Q: What does r2SCAN ΔSCF on r2SCAN+rVV10 geometries give for a C atom (in CH5AlN; bonded to 3 H and Al) of the adsorbed product of the step O-AlMe2* + NH3 → O-AlMe(NH2)* + CH4 (earlier: AlMe3 monomer binds at O-H and loses Me as CH4) on α-cristobalite SiO2(101) with 4.9 single silanols per nm² (coverage 0.61 per nm²) (remark: its lab check passed, but had no case like this; the product may have lower forms)?
A: The core-level C 1s binding energy (from the vacuum level of the adsorbate-free surface, calibrated to one measured line) is 289.04 eV.